Calculated properties

With detailed balance with unit sticking on RPBE//rev-vdW-DF2, we obtain for AlI3 on Al/Ir-terminated IrAl(110) (remark: the same calculation in rev-vdW-DF2 missed its lab check on binding energies) a desorption rate constant at 200 °C, log10(k/s⁻¹) of -2.7, a desorption rate constant at 300 °C, log10(k/s⁻¹) of 0.7 and a desorption rate constant at 400 °C, log10(k/s⁻¹) of 3.1.
Calculations on HCOOH/Mo(110) with detailed balance with unit sticking on rev-vdW-DF2 (remark: this method missed its lab check on binding energies) yield a desorption rate constant at 200 °C, log10(k/s⁻¹) of 0.1, a desorption rate constant at 300 °C, log10(k/s⁻¹) of 3.2 and a desorption rate constant at 400 °C, log10(k/s⁻¹) of 5.3.
Calculations on HCN bound to the silicon-terminated (10-11) face of hexagonal-phase MoSi2 with detailed balance with unit sticking on RPBE//rev-vdW-DF2 (remark: the same calculation in rev-vdW-DF2 missed its lab check on binding energies) yield a desorption rate constant at 200 °C, log10(k/s⁻¹) of 6.0, a desorption rate constant at 300 °C, log10(k/s⁻¹) of 8.0 and a desorption rate constant at 400 °C, log10(k/s⁻¹) of 9.4.
With detailed balance with unit sticking on rev-vdW-DF2, we obtain for cyclo[CH2CH2CH2CHCH] adsorbed on Al-terminated γ-TiAl(110) (remark: this method missed its lab check on binding energies) a desorption rate constant at 200 °C, log10(k/s⁻¹) of 11.0, a desorption rate constant at 300 °C, log10(k/s⁻¹) of 11.8 and a desorption rate constant at 400 °C, log10(k/s⁻¹) of 12.3.
With detailed balance with unit sticking on rev-vdW-DF2, we obtain for adsorbed Nb(CH3)3Cl2 on Si-terminated NbSi2(10-12) (remark: this method missed its lab check on binding energies) a desorption rate constant at 200 °C, log10(k/s⁻¹) of 4.0, a desorption rate constant at 300 °C, log10(k/s⁻¹) of 7.0 and a desorption rate constant at 400 °C, log10(k/s⁻¹) of 9.1.
With detailed balance with unit sticking on optB88-vdW//rev-vdW-DF2, we obtain for CH3CH2CH3 adsorbed on Si-terminated TiSi(210) (axes b < c < a) (remark: the same calculation in rev-vdW-DF2 missed its lab check on binding energies) a desorption rate constant at 200 °C, log10(k/s⁻¹) of 10.8, a desorption rate constant at 300 °C, log10(k/s⁻¹) of 11.5 and a desorption rate constant at 400 °C, log10(k/s⁻¹) of 12.0.
Calculations on Ru(C2H5)Cp(CO)2 adsorbed on Ru(10-15) with detailed balance with unit sticking on RPBE//rev-vdW-DF2 (remark: the same calculation in rev-vdW-DF2 missed its lab check on binding energies) yield a desorption rate constant at 200 °C, log10(k/s⁻¹) of 11.6, a desorption rate constant at 300 °C, log10(k/s⁻¹) of 13.0 and a desorption rate constant at 400 °C, log10(k/s⁻¹) of 14.0.
With detailed balance with unit sticking on rev-vdW-DF2, we obtain for cyclo-CH2CH2CH2CH2CH2CH2 adsorbed on Rh(211) (remark: this method missed its lab check on binding energies) a desorption rate constant at 200 °C, log10(k/s⁻¹) of 7.0, a desorption rate constant at 300 °C, log10(k/s⁻¹) of 8.5 and a desorption rate constant at 400 °C, log10(k/s⁻¹) of 9.4.
Calculations on CoCp(CO)2 adsorbed on Co/Si-terminated CoSi2(110) with detailed balance with unit sticking on rev-vdW-DF2 (remark: this method missed its lab check on binding energies) yield a desorption rate constant at 200 °C, log10(k/s⁻¹) of -0.7, a desorption rate constant at 300 °C, log10(k/s⁻¹) of 2.6 and a desorption rate constant at 400 °C, log10(k/s⁻¹) of 4.8.
With detailed balance with unit sticking on r2SCAN+rVV10//rev-vdW-DF2, we obtain for Ir(cod)Cp adsorbed on Ir(211) (cod: 1,5-cyclooctadiene) (remark: the same calculation in rev-vdW-DF2 missed its lab check on binding energies) a desorption rate constant at 200 °C, log10(k/s⁻¹) of -9.0, a desorption rate constant at 300 °C, log10(k/s⁻¹) of -4.3 and a desorption rate constant at 400 °C, log10(k/s⁻¹) of -1.0.
Calculations on AlH(N(CH3)2)2 adsorbed on Al-terminated Al3Ta(110) with detailed balance with unit sticking on RPBE//rev-vdW-DF2 (remark: the same calculation in rev-vdW-DF2 missed its lab check on binding energies) yield a desorption rate constant at 200 °C, log10(k/s⁻¹) of 2.4, a desorption rate constant at 300 °C, log10(k/s⁻¹) of 5.4 and a desorption rate constant at 400 °C, log10(k/s⁻¹) of 7.5.
With detailed balance with unit sticking on rev-vdW-DF2, we obtain for HBr adsorbed on Si-terminated C49-TiSi2(021) (axes a < c < b) (remark: this method missed its lab check on binding energies; some starts fell apart, so it may be short-lived) a desorption rate constant at 200 °C, log10(k/s⁻¹) of 11.9, a desorption rate constant at 300 °C, log10(k/s⁻¹) of 12.3 and a desorption rate constant at 400 °C, log10(k/s⁻¹) of 12.6.
Calculations on SiI3N(C(CH3)(NCH3))(CH3) adsorbed on Si-terminated MnP-type RhSi(011) (axes b < a < c) with detailed balance with unit sticking on rev-vdW-DF2 (remark: this method missed its lab check on binding energies; a lower, chelated state may have been missed) yield a desorption rate constant at 200 °C, log10(k/s⁻¹) of 5.0, a desorption rate constant at 300 °C, log10(k/s⁻¹) of 7.7 and a desorption rate constant at 400 °C, log10(k/s⁻¹) of 9.5.
Calculations on CH3CCH/PtSi(011), Si-terminated, axes b < a < c with detailed balance with unit sticking on r2SCAN+rVV10//rev-vdW-DF2 (remark: the same calculation in rev-vdW-DF2 missed its lab check on binding energies) yield a desorption rate constant at 200 °C, log10(k/s⁻¹) of -9.0, a desorption rate constant at 300 °C, log10(k/s⁻¹) of -4.5 and a desorption rate constant at 400 °C, log10(k/s⁻¹) of -1.3.
Calculations on CH3I on Ni-terminated δ-Ni2Si(100), axes b < a < c with detailed balance with unit sticking on RPBE//rev-vdW-DF2 (remark: the same calculation in rev-vdW-DF2 missed its lab check on binding energies) yield a desorption rate constant at 200 °C, log10(k/s⁻¹) of 11.7, a desorption rate constant at 300 °C, log10(k/s⁻¹) of 12.3 and a desorption rate constant at 400 °C, log10(k/s⁻¹) of 12.7.
With detailed balance with unit sticking on r2SCAN+rVV10//rev-vdW-DF2, we obtain for Ti(N(CH3)2)4* on Al-terminated Al3Ti(110) (remark: the same calculation in rev-vdW-DF2 missed its lab check on binding energies) a desorption rate constant at 200 °C, log10(k/s⁻¹) of 6.1, a desorption rate constant at 300 °C, log10(k/s⁻¹) of 9.1 and a desorption rate constant at 400 °C, log10(k/s⁻¹) of 11.1.